At the r²SCAN level, GeSi2O6 (space group P43212) shows a volume of 14.3 Å³ per atom.
At the r2SCAN+rVV10 level, BaSr2CaSnSeS4 (space group P1) shows a volume of 27.7 Å³ per atom.